HSE06 run on monoclinic ZrO2 [P21/c], F on O's site next to Nb on Zr's site, charge +1, spin 1/2, on the O site with 3 Zr at a mean 2.09 Å, about C1 symmetry, nucleus: Nb with 6 O at 1.99 to 2.22 Å and 1 F at 2.23 Å, part of the defect and with the most spin (remark: transition-metal guests' couplings missed their lab check; much of the isotropic part may be the PAW potential's error; the PAW potential put a test molecule's isotropic part far off; the orbital term is left out, and may be large) finished: ⁹³Nb HFC principal value (smallest in magnitude) = -154 MHz, ⁹³Nb principal hyperfine coupling constant of intermediate magnitude = -190 MHz, largest-magnitude ⁹³Nb A-tensor eigenvalue = -501 MHz, core-polarization contribution to the ⁹³Nb isotropic hyperfine coupling constant = -50.7 MHz